Relaxed structures from a DFT study of As on P's site at the P core of the 90° Shockley partial in InP (F-43m)

They can include metastable forms and reference structures, such as a clean host or a free molecule. Learned potentials proposed many of the starting structures, and made any amorphous part.

The defect in the dipole's cell (AsIn288P287), relaxed in r2SCAN:
576
Lattice="20.4103 -20.5032 0.021 22.9027 20.5032 -0.0398 0 0 16.707" pbc="T T T"
P 11.417 -10.665 0.022
P 21.137 -7.261 0.002
P 28.302 -7.266 0.001
In 8.951 -6.363 0.016
In 23.546 -6.398 0
In 30.701 -6.435 0.022
P 30.781 -3.867 0.009
P 37.696 -3.937 0.002
P 8.851 -3.809 0.014
P 23.695 -3.837 -0.005
In 3.963 -2.976 0.006
In 18.93 -2.985 -0.004
P 19.365 -0.452 -0.009
In 1.107 0.428 0.003
In 8.183 0.407 0.034
P 36.891 2.935 -0.001
P 22.069 2.99 -0.011
In 17.375 3.899 -0.006
In 24.484 3.867 -0.014
P 17.441 6.443 0.004
P 24.598 6.422 -0.006
P 31.876 6.378 0.047
In 19.831 7.281 -0.005
In 27.017 7.27 0.001
In 34.307 7.255 -0.006
P 12.646 9.788 -0.014
P 19.841 9.832 0.003
P 27.052 9.83 -0.006
In 15.04 10.622 0.031
In 22.236 10.694 -0.01
In 29.471 10.69 0.008
P 22.183 13.251 -0.015
P 29.439 13.252 -0.015
In 17.392 14.019 -0.003
In 24.587 14.106 -0.021
In 19.639 17.492 -0.031
P 3.531 -0.439 0.066
P 15.005 13.17 0.088
In 14.544 0.593 0.195
In 31.829 3.804 0.16
In 33.186 -3.101 0.294
P 33.936 -0.633 0.917
In 12.054 0.595 1.462
P 36.011 -0.637 1.748
P 12.754 -3.716 1.928
In 12.673 -6.294 2.03
P 30.052 -0.498 2.006
In 25.387 0.446 1.99
In 40.849 0.448 2.041
P 11.423 3.038 2.012
In 6.754 3.896 2.031
In 13.785 3.94 2.046
In 9.063 7.279 2.028
In 23.225 17.511 2.05
P 22.841 20.057 2.047
P 17.629 -17.506 2.093
In 20.039 -16.646 2.096
P 19.913 -14.093 2.093
P 27.081 -14.06 2.066
In 15.031 -13.264 2.097
In 22.32 -13.24 2.091
P 15.036 -10.685 2.093
P 22.285 -10.683 2.088
P 29.447 -10.681 2.076
In 31.857 -9.903 2.087
In 10.215 -9.758 2.116
In 17.464 -9.822 2.094
In 24.685 -9.821 2.088
P 31.843 -7.364 2.092
P 17.517 -7.256 2.099
P 24.72 -7.266 2.086
P 10.232 -7.172 2.103
In 19.944 -6.404 2.092
In 27.12 -6.422 2.085
P 27.227 -3.863 2.075
P 5.221 -3.813 2.106
P 20.099 -3.843 2.096
In 36.517 -3.15 2.105
In 22.523 -2.967 2.079
In 29.623 -3.04 2.093
In 7.645 -2.912 2.141
In 15.28 -2.926 2.058
P 15.907 -0.44 2.116
P 22.948 -0.427 2.057
In 4.782 0.432 2.131
In 18.279 0.425 2.106
P 4.39 2.978 2.07
P 18.505 2.982 2.082
P 25.699 2.994 2.065
In 35.544 3.724 2.077
In 28.148 3.829 2.08
In 20.896 3.854 2.082
P 35.507 6.32 2.069
P 21.004 6.411 2.085
P 28.24 6.397 2.084
P 13.839 6.474 2.081
In 16.244 7.26 2.092
In 23.403 7.282 2.084
In 30.671 7.255 2.138
P 16.244 9.806 2.115
P 23.436 9.841 2.082
P 30.703 9.833 2.099
In 18.635 10.659 2.094
In 25.846 10.701 2.082
P 18.585 13.211 2.096
P 25.811 13.262 2.072
In 20.97 14.085 2.076
In 28.227 14.131 2.077
P 20.837 16.641 2.059
In 34.226 -6.549 2.224
P 7.235 -0.375 2.252
P 33.032 2.886 2.263
P 34.17 -4.011 2.414
In 32.353 0.416 2.654
P 12.319 -0.418 3.854
In 28.831 0.43 4.038
In 37.085 0.426 3.994
In 11.645 -2.882 4.088
P 26.447 -0.438 4.129
P 39.563 -0.439 4.057
P 14.921 2.972 4.119
P 36.848 2.97 4.147
P 7.874 3.105 4.141
In 39.288 3.839 4.13
In 10.265 3.938 4.111
P 10.255 6.48 4.119
P 24.437 16.65 4.142
In 19.638 17.525 4.135
P 21.228 -17.518 4.182
In 23.629 -16.66 4.184
P 16.275 -14.104 4.18
P 23.506 -14.106 4.179
In 25.901 -13.251 4.172
In 18.697 -13.246 4.179
P 11.42 -10.677 4.195
P 18.676 -10.686 4.177
P 25.853 -10.699 4.174
In 28.25 -9.873 4.169
In 13.834 -9.765 4.172
In 21.09 -9.831 4.176
P 21.14 -7.272 4.174
P 28.248 -7.331 4.174
P 13.861 -7.181 4.151
In 30.66 -6.595 4.187
In 16.311 -6.363 4.183
In 23.544 -6.403 4.171
In 9.03 -6.232 4.194
P 30.641 -4.071 4.166
P 37.705 -3.908 4.208
P 16.432 -3.801 4.189
P 23.687 -3.846 4.166
P 9.066 -3.627 4.199
In 3.938 -2.987 4.184
In 18.899 -2.965 4.178
In 26.091 -2.985 4.161
P 3.536 -0.445 4.175
P 19.363 -0.434 4.234
In 1.133 0.434 4.152
In 14.716 0.4 4.193
In 21.792 0.437 4.176
P 22.083 2.988 4.166
P 29.354 2.95 4.184
In 17.309 3.83 4.162
In 24.497 3.859 4.157
P 17.407 6.388 4.18
P 24.614 6.422 4.165
P 31.877 6.355 4.244
In 19.801 7.248 4.172
In 34.308 7.239 4.164
In 12.652 7.286 4.168
In 27.032 7.286 4.167
P 12.64 9.826 4.174
P 19.827 9.804 4.177
P 27.079 9.854 4.165
In 15.049 10.609 4.212
In 22.221 10.678 4.171
In 29.499 10.742 4.178
P 22.174 13.235 4.164
P 29.508 13.321 4.16
In 17.394 14.039 4.19
In 24.575 14.095 4.157
In 31.847 3.775 4.34
P 15.027 13.148 4.267
In 8.359 0.587 4.381
In 32.927 -3.128 4.49
P 32.253 -0.637 5.129
In 10.844 0.588 5.651
P 30.174 -0.632 5.949
P 36.121 -0.503 6.139
In 40.818 0.433 6.148
In 29.583 -3.126 6.239
In 25.359 0.462 6.246
P 11.43 3.037 6.175
In 20.884 3.84 6.248
In 13.82 3.856 6.222
In 28.125 3.858 6.244
P 13.834 6.413 6.238
In 9.065 7.275 6.22
P 25.801 13.245 6.243
In 20.971 14.093 6.249
In 28.215 14.111 6.241
P 20.833 16.653 6.227
In 23.221 17.524 6.228
P 22.847 20.073 6.194
P 17.598 -17.517 6.262
In 20.018 -16.66 6.267
P 19.901 -14.103 6.27
P 27.081 -14.066 6.274
In 22.31 -13.251 6.268
In 15.071 -13.22 6.268
P 15.052 -10.654 6.256
P 22.276 -10.692 6.267
P 29.448 -10.681 6.26
In 31.852 -9.88 6.288
In 10.217 -9.763 6.281
In 17.479 -9.813 6.264
In 24.675 -9.83 6.259
P 17.53 -7.254 6.256
P 24.706 -7.276 6.263
P 31.843 -7.339 6.299
P 10.231 -7.177 6.278
In 27.108 -6.451 6.265
In 19.954 -6.403 6.261
In 12.672 -6.297 6.263
P 27.19 -3.897 6.261
P 5.2 -3.841 6.263
P 20.106 -3.848 6.255
P 12.742 -3.714 6.269
In 36.506 -3.051 6.277
In 22.528 -2.976 6.257
In 7.613 -2.919 6.264
In 15.248 -2.911 6.3
P 6.99 -0.432 6.314
P 22.955 -0.438 6.262
In 4.622 0.425 6.297
In 18.12 0.431 6.307
P 4.382 2.983 6.257
P 18.48 2.977 6.255
P 25.687 3.006 6.253
In 35.638 3.845 6.277
In 6.756 3.887 6.257
P 20.998 6.401 6.258
P 28.231 6.418 6.262
P 35.555 6.405 6.254
In 16.228 7.242 6.27
In 23.4 7.269 6.251
In 30.662 7.272 6.307
P 16.241 9.791 6.298
P 23.432 9.829 6.256
P 30.7 9.845 6.27
In 18.633 10.645 6.266
In 25.842 10.686 6.252
P 18.593 13.197 6.267
In 34.235 -6.533 6.368
P 15.659 -0.375 6.416
P 33.219 2.94 6.431
P 34.19 -3.989 6.487
In 33.842 0.463 6.824
P 10.573 -0.435 8.028
In 29.128 0.437 8.191
In 37.359 0.404 8.171
In 25.893 -13.202 8.346
P 25.871 -10.652 8.349
In 28.276 -9.821 8.345
P 13.894 -7.228 8.328
In 16.335 -6.394 8.35
P 16.485 -3.841 8.345
P 23.695 -3.837 8.349
In 18.93 -2.986 8.35
In 26.101 -2.96 8.342
In 11.27 -2.902 8.26
P 19.364 -0.452 8.344
P 39.744 -0.454 8.281
P 26.643 -0.432 8.26
In 21.767 0.441 8.328
P 36.876 2.937 8.346
P 7.931 2.982 8.323
P 22.067 2.99 8.341
P 29.387 2.979 8.309
P 15 3.106 8.335
In 10.292 3.893 8.275
In 17.374 3.899 8.348
In 24.48 3.868 8.337
In 39.291 3.854 8.324
P 10.253 6.44 8.301
P 24.597 6.422 8.346
In 12.654 7.246 8.325
In 19.831 7.281 8.349
In 34.305 7.255 8.346
P 12.647 9.788 8.339
P 27.052 9.831 8.347
In 22.236 10.694 8.344
P 22.183 13.252 8.339
P 29.439 13.254 8.338
In 17.39 14.023 8.35
In 24.587 14.107 8.333
P 24.454 16.663 8.315
In 19.637 17.493 8.323
P 21.218 -17.521 8.355
In 23.616 -16.658 8.361
P 16.279 -14.09 8.361
P 23.51 -14.098 8.356
In 18.7 -13.237 8.36
P 11.416 -10.665 8.375
P 18.674 -10.676 8.358
In 13.843 -9.797 8.352
In 21.089 -9.823 8.355
P 21.137 -7.262 8.355
P 28.302 -7.266 8.354
In 8.951 -6.363 8.369
In 23.546 -6.399 8.353
In 30.702 -6.434 8.376
P 30.781 -3.866 8.362
P 37.692 -3.932 8.353
P 8.851 -3.809 8.368
In 3.963 -2.976 8.36
P 3.531 -0.439 8.419
In 1.107 0.428 8.356
In 8.184 0.407 8.387
P 17.441 6.442 8.358
P 31.881 6.364 8.391
In 27.016 7.271 8.351
P 19.841 9.832 8.357
In 15.041 10.622 8.385
In 29.47 10.693 8.358
P 15.005 13.171 8.441
In 14.544 0.593 8.549
In 31.863 3.784 8.457
In 33.184 -3.09 8.642
P 33.933 -0.618 9.257
In 12.055 0.595 9.815
P 36.005 -0.631 10.098
P 12.754 -3.716 10.281
In 25.387 0.446 10.343
P 17.629 -17.506 10.438
In 20.039 -16.646 10.446
P 19.913 -14.093 10.445
P 27.081 -14.06 10.419
In 22.32 -13.24 10.444
P 15.036 -10.685 10.447
P 22.285 -10.683 10.441
P 29.447 -10.681 10.43
In 31.857 -9.903 10.441
In 17.464 -9.822 10.448
In 24.684 -9.821 10.441
P 31.843 -7.364 10.446
P 24.72 -7.266 10.439
In 19.944 -6.404 10.445
In 27.119 -6.423 10.438
In 12.673 -6.294 10.383
P 27.227 -3.864 10.429
P 20.099 -3.843 10.45
In 22.523 -2.967 10.433
In 29.623 -3.041 10.447
In 15.28 -2.926 10.411
P 30.053 -0.499 10.357
P 22.947 -0.427 10.41
In 40.848 0.448 10.392
P 4.39 2.978 10.423
P 11.423 3.038 10.366
P 18.506 2.982 10.436
P 25.698 2.994 10.412
In 35.542 3.725 10.433
In 28.146 3.83 10.416
In 6.754 3.896 10.384
In 13.785 3.94 10.4
In 20.897 3.854 10.436
P 35.507 6.321 10.421
P 21.004 6.411 10.439
P 28.24 6.397 10.432
P 13.839 6.474 10.434
In 9.063 7.279 10.382
In 16.244 7.261 10.446
In 23.403 7.282 10.437
P 23.436 9.841 10.436
P 30.704 9.833 10.446
In 18.635 10.659 10.446
In 25.846 10.701 10.435
P 18.585 13.211 10.447
P 25.811 13.262 10.425
In 20.97 14.085 10.43
In 28.227 14.131 10.43
P 20.837 16.641 10.411
In 23.224 17.511 10.403
P 22.84 20.057 10.399
In 15.031 -13.264 10.452
In 10.215 -9.757 10.469
P 17.517 -7.256 10.452
P 10.232 -7.172 10.456
P 5.221 -3.813 10.46
In 36.514 -3.145 10.457
In 7.646 -2.912 10.494
P 15.907 -0.44 10.47
In 4.782 0.432 10.484
In 18.279 0.425 10.46
In 30.671 7.255 10.478
P 16.244 9.806 10.469
In 34.224 -6.545 10.575
P 7.235 -0.375 10.606
P 33.03 2.885 10.588
P 34.166 -4.007 10.762
In 32.354 0.416 11.006
P 12.319 -0.418 12.207
In 37.087 0.425 12.346
In 11.645 -2.882 12.441
P 39.566 -0.439 12.41
In 28.83 0.427 12.388
P 21.227 -17.518 12.534
In 23.628 -16.66 12.536
P 16.278 -14.102 12.533
P 23.505 -14.106 12.532
In 25.9 -13.252 12.525
In 18.699 -13.244 12.532
P 11.421 -10.675 12.548
P 18.677 -10.685 12.53
P 25.852 -10.7 12.527
In 28.248 -9.875 12.522
In 13.834 -9.763 12.525
In 21.091 -9.83 12.529
P 21.14 -7.271 12.528
P 28.245 -7.333 12.528
P 13.861 -7.179 12.504
In 30.658 -6.6 12.54
In 16.312 -6.362 12.536
In 23.544 -6.402 12.525
In 9.03 -6.233 12.547
P 30.637 -4.076 12.519
P 16.432 -3.8 12.543
P 23.687 -3.846 12.52
In 3.937 -2.988 12.538
In 18.899 -2.964 12.531
In 26.091 -2.985 12.515
P 3.536 -0.446 12.528
P 26.446 -0.438 12.482
In 1.133 0.434 12.504
In 14.716 0.4 12.546
In 21.793 0.437 12.53
P 14.922 2.972 12.472
P 22.085 2.988 12.518
P 29.332 2.952 12.526
P 36.864 2.97 12.492
P 7.874 3.105 12.495
In 17.309 3.83 12.516
In 39.3 3.841 12.479
In 10.264 3.938 12.464
In 24.5 3.859 12.507
P 17.407 6.388 12.533
P 24.615 6.421 12.518
P 10.255 6.48 12.472
In 19.802 7.248 12.526
In 34.311 7.241 12.516
In 12.652 7.286 12.522
In 27.033 7.285 12.518
P 12.639 9.826 12.527
P 19.827 9.804 12.53
P 27.079 9.853 12.518
In 22.222 10.677 12.524
In 29.501 10.738 12.529
P 22.174 13.235 12.517
P 29.508 13.319 12.512
In 17.394 14.038 12.541
In 24.575 14.095 12.511
P 24.436 16.65 12.496
In 19.639 17.525 12.487
P 37.706 -3.91 12.556
P 9.066 -3.628 12.552
P 19.364 -0.433 12.588
In 31.807 3.799 12.631
P 31.873 6.372 12.588
In 15.049 10.611 12.565
P 15.025 13.15 12.618
In 8.359 0.587 12.734
In 32.924 -3.136 12.839
P 32.255 -0.65 13.476
In 10.844 0.588 14.005
P 30.177 -0.632 14.3
P 36.139 -0.517 14.493
In 40.819 0.433 14.501
P 11.429 3.037 14.528
P 22.848 20.073 14.547
P 17.602 -17.517 14.615
In 20.02 -16.66 14.62
P 19.902 -14.103 14.623
P 27.08 -14.066 14.627
In 22.311 -13.25 14.622
In 15.08 -13.21 14.622
P 22.276 -10.691 14.621
P 29.448 -10.682 14.614
P 15.056 -10.646 14.61
In 31.852 -9.881 14.642
In 10.217 -9.763 14.635
In 17.483 -9.808 14.617
In 24.675 -9.83 14.613
P 17.531 -7.25 14.61
P 24.706 -7.275 14.616
P 10.231 -7.177 14.632
In 27.108 -6.451 14.618
In 19.955 -6.401 14.615
In 12.672 -6.297 14.617
P 27.19 -3.896 14.615
P 5.2 -3.842 14.616
P 20.107 -3.846 14.608
P 12.742 -3.713 14.623
In 29.583 -3.126 14.592
In 36.512 -3.062 14.63
In 22.529 -2.975 14.611
In 7.613 -2.919 14.618
P 22.956 -0.437 14.615
In 25.36 0.461 14.6
P 4.38 2.983 14.611
P 18.483 2.977 14.608
P 25.686 3.006 14.607
In 20.887 3.84 14.602
In 6.755 3.887 14.61
In 13.819 3.856 14.576
In 28.122 3.861 14.599
In 35.689 3.862 14.628
P 13.833 6.413 14.592
P 20.999 6.401 14.611
P 28.23 6.42 14.616
P 35.566 6.419 14.607
In 16.228 7.242 14.623
In 9.065 7.274 14.574
In 23.402 7.268 14.605
P 23.433 9.828 14.609
P 30.7 9.845 14.624
In 18.633 10.645 14.619
In 25.844 10.685 14.606
P 18.593 13.196 14.62
P 25.802 13.244 14.597
In 20.971 14.093 14.602
In 28.216 14.109 14.594
P 20.833 16.652 14.579
In 23.222 17.523 14.581
P 31.843 -7.34 14.653
In 34.235 -6.533 14.722
In 15.248 -2.911 14.654
P 6.99 -0.432 14.668
In 4.622 0.425 14.651
In 18.121 0.431 14.661
In 30.659 7.272 14.661
P 16.241 9.792 14.65
P 34.191 -3.989 14.839
P 15.66 -0.375 14.77
As 33.207 2.944 14.779
In 33.855 0.41 15.186
P 10.573 -0.435 16.382
In 29.131 0.437 16.545
In 37.364 0.401 16.528
In 11.27 -2.902 16.613
P 39.749 -0.455 16.636
P 26.644 -0.431 16.614
In 10.291 3.892 16.628
P 21.217 -17.521 16.711
In 23.615 -16.658 16.715
P 16.282 -14.089 16.715
P 23.509 -14.098 16.71
In 18.702 -13.235 16.714
In 25.893 -13.202 16.7
P 18.675 -10.674 16.711
P 25.871 -10.652 16.703
In 13.843 -9.796 16.706
In 21.091 -9.822 16.709
In 28.276 -9.822 16.699
P 13.894 -7.227 16.682
In 16.335 -6.393 16.703
P 16.485 -3.84 16.699
In 26.101 -2.959 16.696
In 21.768 0.441 16.682
P 7.931 2.982 16.676
P 29.37 2.981 16.674
P 15 3.106 16.688
In 39.302 3.855 16.682
P 10.252 6.44 16.654
In 12.654 7.246 16.679
P 24.454 16.662 16.668
